Simulation summary

LAK with a full core hole on r2SCAN geometries gives an O atom (neighbours Ga at 1.94 Å (which has 5 O), Ga at 2.01 Å (5 O), Ga at 2.04 Å (6 O), Ga at 2.04 Å (5 O)) in amorphous Ga2O3 (defect-free, quenched sample 4, 1 eV broadening, energy scale calibrated to ZnO's measured peak) (remark: such values missed their lab check; a learned potential made the glass) an O K-edge absorption onset at a cross section of 0.25 Mb of 532.60 eV, an E_centroid (O K-edge XAS, 528–548 eV) of 539.09 eV, a X-ray absorption peak energy Ep (O K edge, 1st of 2 peaks) of 534.5 eV and an O K-edge absorption peak energy (2nd of 2 peaks) of 541.4 eV.

LAK with a full core hole on r2SCAN geometries predicts that an O atom (neighbours Zn at 2.09 Å (which has 5 O), Ga at 2.11 Å (5 O), In at 2.14 Å (5 O), In at 2.18 Å (5 O)) in glassy InGaZnO4 (quenched, defect-free, sample ID 2, 1 eV broadening applied, energy calibrant: measured ZnO peak) (remark: such values missed their lab check; a learned potential made the glass) has an O K-edge absorption onset at a cross section of 0.25 Mb of 531.60 eV, an E_centroid (O K-edge XAS, 528–548 eV) of 538.39 eV, a X-ray absorption peak energy Ep (O K edge, 1st of 5 peaks) of 533.0 eV, an O K-edge absorption peak energy (2nd of 5 peaks) of 534.7 eV, an O K-edge XAS peak energy E_peak (3rd of 5) of 537.1 eV and an O K-edge XANES peak energy (peak 4 of 5) of 540.4 eV.

r2SCAN with a full core hole predicts that an O atom (neighbours In at 2.09 Å (which has 4 O), In at 2.15 Å (5 O), In at 2.21 Å (5 O), In at 2.44 Å (6 O); 1.77 Å from the defect) at an O vacancy (charge +2; the missing O was bonded to 4 In; nearest metals In at 1.7 Å, In at 2.1 Å, In at 2.3 Å, In at 2.5 Å and Zn at 3.2 Å) in a-InGaZnO (In:Ga:Zn = 5:1:6) (broadening of 1 eV, energy axis shifted so the ZnO peak matches experiment) (remark: such values missed their lab check; a learned potential made the glass; includes a lasting rearrangement of the glass) has an O K-edge absorption onset at a cross section of 0.25 Mb of 531.22 eV, an E_centroid (O K-edge XAS, 528–548 eV) of 538.28 eV, a X-ray absorption peak energy Ep (O K edge, 1st of 5 peaks) of 532.8 eV, an O K-edge absorption peak energy (2nd of 5 peaks) of 535.7 eV, an O K-edge XAS peak energy E_peak (3rd of 5) of 537.6 eV and an O K-edge XANES peak energy (peak 4 of 5) of 539.7 eV.

LAK with a full core hole on r2SCAN geometries gives an O atom (neighbours In at 2.16 Å (which has 5 O), In at 2.16 Å (6 O), In at 2.19 Å (5 O), In at 2.29 Å (5 O)) in a-InGaZnO (In:Ga:Zn = 10:1:1) (quenched, defect-free, sample ID 3, 1 eV broadening applied, energy calibrant: measured ZnO peak) (remark: such values missed their lab check; a learned potential made the glass) an O K-edge absorption onset at a cross section of 0.25 Mb of 531.70 eV, an E_centroid (O K-edge XAS, 528–548 eV) of 538.01 eV, a X-ray absorption peak energy Ep (O K edge, 1st of 2 peaks) of 533.4 eV and an O K-edge absorption peak energy (2nd of 2 peaks) of 536.1 eV.

r2SCAN with a full core hole predicts that an O atom (neighbours Zn at 1.95 Å (which has 4 O), Zn at 2.00 Å (4 O), Zn at 2.02 Å (4 O), Zn at 2.12 Å (3 O); 3.7 Å from the defect) at an O vacancy (charge 0; the missing O was bonded to 2 In and 2 Zn; nearest metals In at 1.4 Å, Zn at 2.1 Å, In at 2.7 Å, Zn at 3.2 Å and Zn at 3.3 Å) in In-Zn-O in the amorphous phase (In:Zn at. ratio 1:3) (broadening of 1 eV, energy axis shifted so the ZnO peak matches experiment) (remark: such values missed their lab check; a learned potential made the glass; includes a lasting rearrangement of the glass) has an O K-edge absorption onset at a cross section of 0.25 Mb of 531.87 eV, an E_centroid (O K-edge XAS, 528–548 eV) of 538.18 eV, a X-ray absorption peak energy Ep (O K edge, 1st of 2 peaks) of 535.6 eV and an O K-edge absorption peak energy (2nd of 2 peaks) of 543.6 eV.

r2SCAN with half a core hole gives an O atom (neighbours Ga at 1.84 Å (which has 4 O), In at 2.09 Å (5 O), In at 2.16 Å (6 O)) in amorphous In-Ga-Zn oxide (In:Ga:Zn = 1:3:2) (defect-free, quenched sample 3, 1 eV broadening, energy scale calibrated to ZnO's measured peak) (remark: such values missed their lab check; a learned potential made the glass) an O K-edge absorption onset at a cross section of 0.25 Mb of 531.69 eV, an E_centroid (O K-edge XAS, 528–548 eV) of 538.93 eV, a X-ray absorption peak energy Ep (O K edge, 1st of 3 peaks) of 533.0 eV, an O K-edge absorption peak energy (2nd of 3 peaks) of 535.0 eV and an O K-edge XAS peak energy E_peak (3rd of 3) of 539.2 eV.

LAK with a full core hole on r2SCAN geometries gives an O atom (neighbours In at 2.11 Å (which has 5 O), In at 2.12 Å (6 O), In at 2.21 Å (6 O), In at 2.45 Å (6 O)) in In-Ga-O in the amorphous phase (In:Ga at. ratio 3:1) (quenched, defect-free, sample ID 2, 1 eV broadening applied, energy calibrant: measured ZnO peak) (remark: such values missed their lab check; a learned potential made the glass) an O K-edge absorption onset at a cross section of 0.25 Mb of 531.38 eV, an E_centroid (O K-edge XAS, 528–548 eV) of 538.13 eV, a X-ray absorption peak energy Ep (O K edge, 1st of 2 peaks) of 533.1 eV and an O K-edge absorption peak energy (2nd of 2 peaks) of 539.2 eV.

r2SCAN with half a core hole gives an O atom (neighbours Ga at 1.89 Å (which has 4 O), Zn at 2.10 Å (4 O), In at 2.24 Å (6 O), In at 2.27 Å (6 O)) in a-InGaZnO (In:Ga:Zn = 5:1:3) (quenched, defect-free, sample ID 3, 1 eV broadening applied, energy calibrant: measured ZnO peak) (remark: such values missed their lab check; a learned potential made the glass) an O K-edge absorption onset at a cross section of 0.25 Mb of 531.88 eV, an E_centroid (O K-edge XAS, 528–548 eV) of 538.48 eV, a X-ray absorption peak energy Ep (O K edge, 1st of 2 peaks) of 534.9 eV and an O K-edge absorption peak energy (2nd of 2 peaks) of 538.2 eV.

LAK with a full core hole on r2SCAN geometries predicts that an O atom (of a hydroxyl; neighbours Zn at 2.02 Å (which has 4 O), In at 2.21 Å (6 O), Zn at 2.27 Å (5 O); H at 0.990 Å; 0.99 Å from the defect) at interstitial H (charge +1; as a hydroxyl; nearest metals Zn at 2.4 Å, In at 2.5 Å, Zn at 2.6 Å, In at 2.6 Å and In at 2.7 Å) in In-Zn-O in the amorphous phase (In:Zn at. ratio 1:1) (broadening of 1 eV, energy axis shifted so the ZnO peak matches experiment) (remark: such values missed their lab check; a learned potential made the glass) has an O K-edge absorption onset at a cross section of 0.25 Mb of 533.30 eV, an E_centroid (O K-edge XAS, 528–548 eV) of 539.31 eV, a X-ray absorption peak energy Ep (O K edge, 1st of 2 peaks) of 538.0 eV and an O K-edge absorption peak energy (2nd of 2 peaks) of 540.5 eV.

r2SCAN with a full core hole predicts that an O atom (neighbours In at 2.06 Å (which has 6 O), In at 2.08 Å (6 O), In at 2.11 Å (6 O)) in a-InGaZnO (In:Ga:Zn = 4:1:1) (quenched, defect-free, sample ID 3, 1 eV broadening applied, energy calibrant: measured ZnO peak) (remark: such values missed their lab check; a learned potential made the glass) has an O K-edge absorption onset at a cross section of 0.25 Mb of 531.25 eV, an E_centroid (O K-edge XAS, 528–548 eV) of 538.27 eV, a X-ray absorption peak energy Ep (O K edge, 1st of 2 peaks) of 532.9 eV and an O K-edge absorption peak energy (2nd of 2 peaks) of 539.0 eV.

r2SCAN with half a core hole gives an O atom (neighbours Ga at 1.87 Å (which has 5 O), In at 2.06 Å (6 O), In at 2.10 Å (5 O)) in a-InGaZnO (In:Ga:Zn = 2:1:1) (quenched, defect-free, sample ID 3, 1 eV broadening applied, energy calibrant: measured ZnO peak) (remark: such values missed their lab check; a learned potential made the glass) an O K-edge absorption onset at a cross section of 0.25 Mb of 531.58 eV, an E_centroid (O K-edge XAS, 528–548 eV) of 538.89 eV, a X-ray absorption peak energy Ep (O K edge, 1st of 3 peaks) of 533.8 eV, an O K-edge absorption peak energy (2nd of 3 peaks) of 535.8 eV and an O K-edge XAS peak energy E_peak (3rd of 3) of 539.1 eV.

LAK with a full core hole on r2SCAN geometries gives an O atom (neighbours Ga at 1.83 Å (which has 4 O), Ga at 1.86 Å (3 O), Zn at 1.93 Å (4 O); 2.71 Å from the defect) at an O vacancy (charge 0; the missing O was bonded to 3 In and 1 Ga; nearest metals Ga at 1.8 Å, In at 2.0 Å, In at 2.4 Å, In at 2.5 Å and Ga at 3.5 Å) in amorphous In-Ga-Zn oxide (In:Ga:Zn = 2:1:2) (1 eV broadening, energy scale calibrated to ZnO's measured peak) (remark: such values missed their lab check; a learned potential made the glass) an O K-edge absorption onset at a cross section of 0.25 Mb of 532.32 eV, an E_centroid (O K-edge XAS, 528–548 eV) of 539.14 eV, a X-ray absorption peak energy Ep (O K edge, 1st of 4 peaks) of 534.7 eV, an O K-edge absorption peak energy (2nd of 4 peaks) of 538.3 eV, an O K-edge XAS peak energy E_peak (3rd of 4) of 540.4 eV and an O K-edge XANES peak energy (peak 4 of 4) of 543.7 eV.

LAK with a full core hole on r2SCAN geometries predicts that an O atom (neighbours Ga at 1.85 Å (which has 5 O), Zn at 1.97 Å (4 O), Zn at 2.02 Å (4 O), In at 2.25 Å (4 O); 2.87 Å from the defect) at an O vacancy (charge 0; the missing O was bonded to 2 In and 1 Ga; nearest metals In at 1.5 Å, In at 1.6 Å, Ga at 2.9 Å, Ga at 3.1 Å and In at 3.4 Å) in a-InGaZnO (In:Ga:Zn = 3:1:2) (broadening of 1 eV, energy axis shifted so the ZnO peak matches experiment) (remark: such values missed their lab check; a learned potential made the glass; it may ionize in a larger cell; includes a lasting rearrangement of the glass) has an O K-edge absorption onset at a cross section of 0.25 Mb of 531.86 eV, an E_centroid (O K-edge XAS, 528–548 eV) of 538.98 eV, a X-ray absorption peak energy Ep (O K edge, 1st of 3 peaks) of 535.0 eV, an O K-edge absorption peak energy (2nd of 3 peaks) of 540.2 eV and an O K-edge XAS peak energy E_peak (3rd of 3) of 543.3 eV.

r2SCAN with half a core hole gives an O atom (of a hydroxyl; neighbours Zn at 1.98 Å (which has 4 O), Zn at 2.05 Å (4 O), Zn at 2.06 Å (4 O); H at 0.989 Å; 0.99 Å from the defect) at interstitial H (charge +1; as a hydroxyl; nearest metals Zn at 2.3 Å, Zn at 2.4 Å, Zn at 2.8 Å, In at 2.9 Å and Zn at 2.9 Å) in a-InGaZnO (In:Ga:Zn = 4:2:3) (broadening of 1 eV, energy axis shifted so the ZnO peak matches experiment) (remark: such values missed their lab check; a learned potential made the glass) an O K-edge absorption onset at a cross section of 0.25 Mb of 534.09 eV, an E_centroid (O K-edge XAS, 528–548 eV) of 540.37 eV and a position of the only O K-edge absorption peak of 540.3 eV.

r2SCAN with half a core hole predicts that the mean spectrum of 8 random O atoms in a-InGaZnO (In:Ga:Zn = 1:1:4) (quenched, defect-free, sample ID 3, 1 eV broadening applied, energy calibrant: measured ZnO peak) (remark: such values missed their lab check; a learned potential made the glass) has an O K-edge absorption onset at a cross section of 0.25 Mb of 532.22 eV, an E_centroid (O K-edge XAS, 528–548 eV) of 538.97 eV and a position of the only O K-edge absorption peak of 537.4 eV.

LAK with a full core hole on r2SCAN geometries predicts that an O atom (neighbours In at 2.07 Å (which has 5 O), In at 2.08 Å (6 O), In at 2.10 Å (5 O); 2.94 Å from the defect) at an O vacancy (charge +2; the missing O was bonded to 3 In; nearest metals In at 2.4 Å, In at 2.6 Å, In at 2.8 Å, In at 3.8 Å and In at 3.9 Å) in glassy In2O3 (broadening of 1 eV, energy axis shifted so the ZnO peak matches experiment) (remark: such values missed their lab check; a learned potential made the glass) has an O K-edge absorption onset at a cross section of 0.25 Mb of 530.82 eV, an E_centroid (O K-edge XAS, 528–548 eV) of 538.19 eV, a X-ray absorption peak energy Ep (O K edge, 1st of 3 peaks) of 532.6 eV, an O K-edge absorption peak energy (2nd of 3 peaks) of 535.3 eV and an O K-edge XAS peak energy E_peak (3rd of 3) of 539.6 eV.